We ran DFT-r2SCAN on BaHfSn₂O₆ (P4mm) and found that its atomic volume is 14.1 Å3/atom.

When Ir3Co4 (R3m) (-1% uniaxial strain along [1-100]) is calculated with DFT-r2SCAN, the density of states N(E) averaged over approximately E_F ± 0.2 eV is 0.921 states/eV per atom, the spin polarization around the Fermi energy is -39.21 % and the largest local spin magnetic moment μ_spin is 2.019 Bohr magnetons.

We ran DFT-PBEsol on Cd₂Zn₃Te₅ (I4̄m2) and found that its K_0 is 47 GPa.

When BaSiP₂O₈ (C2/m) (-0.8% equibiaxial strain in (001)) is calculated with HSE06+BSE, the index of refraction n at a wavelength of 589 nm accounting for electron-hole attraction is 1.720.